{"compound": "AlCoMoW", "space_group": "F-43m", "method": "MACE-MPA-0 (machine-learned potential)", "bulk modulus K [GPa]": 247}
{"compound": "Ag2Ga2STe3", "space_group": "C2", "method": "HISS+SOC", "bulk modulus K [GPa]": 51}